When LaZnSi (space group P6̄m2, #187) is calculated with OFR2, the average DOS within approximately ±0.4 eV of the Fermi level is 0.636 states/eV per atom.